Calculated properties

An O atom (bonded to 3 Ga; 2.08 Å from the defect) at an O vacancy with one H 2.3 Å away (charge -1; as H on metal; the missing O was bonded to 3 Ga; the metals nearest to the vacant site are Ga at 1.0 Å, Ga at 1.7 Å, Ga at 3.0 Å, Ga at 3.5 Å and Ga at 3.6 Å) in a-Ga2O3 was studied in HSE06 on r2SCAN geometries (remark: such values missed their lab check; a learned potential made the glass; metals trap two of the electrons; includes a lasting rearrangement of the glass), where its ¹⁷O C_Q equals 6.09 MHz.

An O atom (bonded to 2 Ga and 2 Zn; 3.98 Å from the defect) at an O vacancy with one H 2.8 Å away (charge -1; as H on metal; the missing O was bonded to 2 Ga and 1 Zn; the metals nearest to the vacant site are Ga at 1.5 Å, Zn at 1.9 Å, Ga at 2.1 Å, Zn at 3.3 Å and Ga at 3.4 Å) in amorphous oxide of Ga and Zn in the atomic ratio 1:1 was studied in r2SCAN (remark: such values missed their lab check; a learned potential made the glass; metals trap two of the electrons), where its ¹⁷O C_Q equals 2.96 MHz and its EFG tensor asymmetry equals 0.63.

Within r2SCAN, an O atom (bonded to 3 In and 1 Zn; to 4 In without the defect; 3.82 Å from the defect) at an O vacancy holding two H (charge +2; as one H on metal and a hydroxyl; the missing O was bonded to 3 In; nearest metals In at 1.9 Å, In at 2.3 Å, In at 2.7 Å, Zn at 3.3 Å and Zn at 3.4 Å) in amorphous oxide of In and Zn in the atomic ratio 1:1 (remark: such values missed their lab check; a learned potential made the glass; includes a lasting rearrangement of the glass) is found to have a ¹⁷O C_Q of 5.33 MHz and an EFG tensor asymmetry of 0.50.

Within r2SCAN with semicore states, an O atom (bonded to 1 In and 2 Ga at 1.83 to 2.12 Å) in amorphous oxide of In and Ga in the atomic ratio 1:5 (no defects, quench #4) (remark: such values missed their lab check; a learned potential made the glass) is found to have a ¹⁷O C_Q of 5.24 MHz.

Within HSE06 on r2SCAN geometries, an O atom (bonded to 4 In; 3.46 Å from the defect) (the lower in coupling of 2 such) at an O vacancy (charge 0; the missing O was bonded to 2 In and 1 Zn; nearest metals In at 1.5 Å, In at 1.9 Å, Zn at 2.1 Å, Zn at 3.6 Å and In at 3.6 Å) in amorphous oxide of In and Zn in the atomic ratio 2:1 (remark: such values missed their lab check; a learned potential made the glass; includes a lasting rearrangement of the glass) is found to have a ¹⁷O C_Q of -2.88 MHz.

Within r2SCAN with semicore states, an O atom (bonded to 3 Ga at 1.81 to 1.94 Å) in amorphous oxide of Ga and Zn in the atomic ratio 2:1 (no defects, quench #4) (remark: such values missed their lab check; a learned potential made the glass) is found to have a ¹⁷O C_Q of 5.78 MHz.

Within HSE06 on r2SCAN geometries, an O atom (bonded to 2 Ga and 2 Zn; 2.97 Å from the defect) at interstitial H (charge -1; as H on metal; nearest metals Ga at 1.6 Å, Zn at 2.2 Å, Zn at 2.6 Å, Ga at 3.1 Å and Ga at 3.2 Å) in amorphous oxide with a metal composition of In:Ga:Zn = 1:2:1 (remark: such values missed their lab check; a learned potential made the glass; usually not the lowest form at this charge; includes a lasting rearrangement of the glass) is found to have a ¹⁷O C_Q of 1.68 MHz.

Within r2SCAN with semicore states, an O atom (bonded to 3 Ga at 1.84 to 2.02 Å) in amorphous oxide of Ga and Zn in the atomic ratio 5:1 (no defects, quench #4) (remark: such values missed their lab check; a learned potential made the glass) is found to have a ¹⁷O C_Q of -4.82 MHz.